Computed values

reaction Rh(C2H4)2(acac)* → Rh(CH3C(O)CHC(CH2)O)(C2H4)2* + H* on Rh(111) precovered with 23.5 B per nm², 1.57 nm² cell, acac: acetylacetonate
functional: rev-vdW-DF2
remark: this method missed its lab check on clean surfaces' barriers; the layer has a lower arrangement that the search missed; the search may have missed a lower arrangement of the layer
transition-state energy referenced to the vapour-phase reactant: -0.80 eV

conversion of Ru(acac)3 adsorbed on Ru(0001) to surface-bound Ru(CH$_3$C(O)CHC(CH$_2$)O)(acac)2 plus one hydrogen adatom, acac: acetylacetonate
functional: rev-vdW-DF2
remark: this method missed its lab check
transition-state energy referenced to the vapour-phase reactant: -3.06 eV

reaction Mo((CH3)3CN)2(N(CH3)2)2* → Mo((CH3)3CN)2(N(CH3)2)* + N(CH3)2* on Mo(110) precovered with 3.4 C2H5 per nm², slab cell with a surface area of 1.75 nm²
functional: r²SCAN+rVV10//rev-vdW-DF2
remark: the same calculation in rev-vdW-DF2 missed its lab check on clean surfaces' barriers; the barrier may be too high, as the path starts above the reactants' lowest state
transition-state energy referenced to the vapour-phase reactant: -2.26 eV
ΔΔE_TS (covered − clean, each vs. gas phase): 2.28 eV

reaction Cu(dmap)2* → Cu(dmap)* + dmap* on Al-terminated θ-CuAl2(001) precovered with 3.8 CH3 per nm², 1.83 nm² cell, dmap: 1-dimethylamino-2-propoxide
functional: optB88-vdW//rev-vdW-DF2
remark: the same calculation in rev-vdW-DF2 missed its lab check on clean surfaces' barriers; the saddle has no imaginary mode on a rigid slab; the surface itself rearranges; the layer rearranges into a higher form than its reference, and a lower one may exist; the search may have missed a lower arrangement of the layer
transition-state energy referenced to the vapour-phase reactant: -4.84 eV